Computed values

[r2SCAN+rVV10] C7H6N2O8 (C2): NN H–O separation = 0.97 angstrom, NN C–H separation = 1.08 angstrom, NN O–N separation = 1.22 angstrom, NN C–O separation = 1.24 angstrom, shortest C–C distance = 1.38 angstrom
[r2SCAN+rVV10] Bi₄AuPd₃Ba₂ (P4̄m2): NN Pd–Bi separation = 2.73 angstrom, NN Au–Bi separation = 2.84 angstrom, NN Ba–Pd separation = 3.61 angstrom